First-principles data

With r2SCAN+U+rVV10, we obtain for NiI2F2 (Cmmm) a R at λ = 450 nm of 46 %, a R at λ = 550 nm of 42 %, a R at λ = 633 nm of 37 % and a R at λ = 650 nm of 37 %. With DFT-r2SCAN, we obtain for Zn3Co2Y4 (P2/m) an elastic stiffness constant C46 of -10.0 GPa. Calculations on SnAlPd4Y2 (P-3m1) with DFT-r2SCAN (remark: metallic, and in good metals electrons carry most of the heat) yield a bulk-to-shear modulus ratio of 2.94, a speed of longitudinal sound waves of 4.56 km s⁻¹, a transverse acoustic velocity of 2.21 km s⁻¹, a mean sound speed of 2.48 km s⁻¹, a TD of 274 K and a lower limit of lattice thermal conductivity of 0.69 W/m-K. Calculations on Tl2I3O9 (P-1) with DFT-r2SCAN yield an elastic stiffness constant C45 of 4.6 GPa, an elastic stiffness constant C46 of -0.7 GPa and an elastic stiffness constant C56 of 0.3 GPa. With DFT-r2SCAN, we obtain for AlTi6C4 (Cmcm) a real dielectric function ε1(633 nm) of 6.5 and an imaginary permittivity ε″ at 633 nm of 19. With DFT-r2SCAN, we obtain for CuPdZrSi2 (I-4m2) a modulus of elasticity in shear of 78.6 GPa, an elastic modulus of 204 GPa, a Poisson's coefficient ν of 0.30, a density of 7.02 g/cm3, a B of 165 GPa and an AU of 0.20. Calculations on Ga4In3Mg (C2/m) with DFT-r2SCAN yield a mean net atomic charge of Mg from Bader analysis of 1.48 e, a mean net atomic charge of In from Bader analysis of -0.04 e and a mean net atomic charge of Ga from Bader analysis of -0.34 e. Calculations on LuRa2SbO6 (Fm-3m) with r2SCAN shifted to the HSE06 gap yield a zero-frequency electronic refractive index of 1.97, an optical permittivity ε_opt of 3.90, an index of refraction at 589 nm of 2.00, an Abbe number (νd) of 46, an E_onset (direct absorption, α = 1/μm) of 5.16 eV and a calculated offset of the absorption onset above the band gap of 0.16 eV.